formula  space group  system  functional  remark  result
non-crystalline In-Zn oxide of metal composition In:Zn = 2:1  -  O atom (bonded to 3 In and 1 Zn; 2.82 Å from the defect) at interstitial H (charge -1; as a hydroxyl; nearest metals Zn at 2.1 Å, Zn at 2.4 Å, In at 2.7 Å, In at 2.8 Å and In at 2.9 Å)  HSE06 on r2SCAN geometries  such values missed their lab check; a learned potential made the glass; it may ionize in a larger cell; metals trap two of the electrons, and in HSE06 such forms are almost never as stable as charge +1  quadrupole coupling C_Q of ¹⁷O -2.25 MHz
amorphous 2:1:3 indium-gallium-zinc oxide  -  In atom (bonded to 6 O; 3.39 Å from the defect) at an O vacancy (charge +2; the missing O was bonded to 2 In and 2 Zn; nearest metals Zn at 1.8 Å, In at 2.6 Å, Zn at 2.6 Å, In at 2.7 Å and In at 3.4 Å)  LAK on r2SCAN geometries  such values missed their lab check, which had only other elements; a learned potential made the glass; includes a lasting rearrangement of the glass  quadrupole coupling C_Q of ¹¹⁵In -107 MHz
hydroxylated m-HfO2(-111) surface (OH coverage: 2.3 nm⁻² terminal, 2.3 nm⁻² bridging)  -  band of the bend of OH bonded to Al and Hf (the higher in wavenumber of 2 such; one mode per cell) at the reacting site after the step O-H* + AlMe3 → O-AlMe2* + CH4, 1.3 nm² cell  rev-vdW-DF2  not checked against measurements; the product may have lower forms  infrared intensity (per cell, field normal to the surface) 72 km/mol
rutile GeO2  P42/mnm  Sb migration by the interstitial mechanism, path: the lowest for long-range travel, charge +3  HSE06  not checked against measurements  migration barrier 2.86 eV